{"formula": "H-decorated C_O defect in the near-interface region of a-Al2O3 on bixbyite In2O3(001)", "case": "distance to interface 1: 2.5 Å, bixbyite In2O3 side", "xc": "DFT-r2SCAN", "remark": "one site in one model; a metastable level in HSE06; the passivant doesn't stay bonded at the defect; includes a wider rearrangement of the stack; its depth differs with its charge; the same calculation in HSE06 missed its lab check", "ε(+4/+3) relative to the valence band maximum of bixbyite In2O3 [eV]": 0.55}